[HSE03] Ru2NbVO8 in Immm, no. 71: net magnetic moment = 0.33 μB/atom